## threefold-coordinated As with a dangling bond (bonded to one Al, one Ga and one In) near the interface of Al2O3 on As-terminated (001) In0.5Ga0.5As, 1.1 Å into the In0.5Ga0.5As from interface 1, the upper As-terminated (001) face of In0.5Ga0.5As against Al2O3, total charge -1, reaction: As-H + H in a bond of the channel → bare As + H2
HISS results
remark: one path at one site in one model; the bonds that change differ from those named; the H2 is bound to the site; the end is hardly a minimum; not checked against measurements
energy of the final state relative to the neutral dangling bond alone, H2 in the gas and an electron at the conduction edge of In0.5Ga0.5As: 0.35 eV